First-principles data

According to DFT-r2SCAN, Sr2Ir5B4 [Fmmm] has a mean Bader charge (Sr) of 1.40 e, a mean Bader charge (Ir) of -0.59 e and a mean Bader charge (B) of 0.04 e.
At the DFT-r2SCAN level, LaYGa2Al2 [P-3m1] shows a mean Bader charge (La) of 1.40 e, a mean Bader charge (Y) of 1.62 e, a mean Bader charge (Ga) of -2.18 e and a mean Bader charge (Al) of 0.67 e.